We ran LAK on r2SCAN geometries on an In atom (neighbours O at 2.07, 2.10, 2.12, 2.14 and 2.19 Å; nearest metal In at 3.14 Å; 2.56 Å from the defect) at interstitial H (charge +1; as a hydroxyl; nearest metals Zn at 2.5 Å, In at 2.6 Å, In at 2.6 Å, In at 3.0 Å and Zn at 3.2 Å) in amorphous In-Zn-O with In:Zn = 5:1 (remark: such values missed their lab check, which had only other elements; a learned potential made the glass) and found that its indium-115 quadrupolar coupling C_Q is -218 MHz and its asymmetry parameter of the nuclear quadrupole interaction is 0.32.
We ran HSE06 on r2SCAN geometries on an In atom (bonded to 5 O; 3.69 Å from the defect) at an O vacancy (charge 0; the missing O was bonded to 3 In and 1 Ga; nearest metals Ga at 1.7 Å, In at 1.9 Å, In at 2.4 Å, In at 2.9 Å and In at 3.5 Å) in a-In–Ga–Zn–O with cation ratio In:Ga:Zn = 10:1:1 (remark: such values missed their lab check, which had only other elements; a learned potential made the glass) and found that its indium-115 quadrupolar coupling C_Q is 170 MHz.
When an In atom (bonded to 6 O at 2.06 to 2.37 Å) (the higher in coupling of 2 such) in amorphous In-Ga oxide (In:Ga = 2:1) (defect-free, quenched sample 4) is calculated with HSE06 on r2SCAN geometries (remark: such values missed their lab check, which had only other elements; a learned potential made the glass), the indium-115 quadrupolar coupling C_Q is 322 MHz.
When an In atom (bonded to 5 O; 3.22 Å from the defect) at interstitial H (charge +1; as a hydroxyl; nearest metals Zn at 2.3 Å, In at 2.6 Å, In at 2.7 Å, In at 2.7 Å and In at 2.8 Å) in amorphous In-Zn-O with In:Zn = 2:1 is calculated with r2SCAN meta-GGA (remark: such values missed their lab check, which had only other elements; a learned potential made the glass; the structure isn't a minimum in HSE06), the indium-115 quadrupolar coupling C_Q is -142 MHz and the asymmetry parameter of the nuclear quadrupole interaction is 0.55.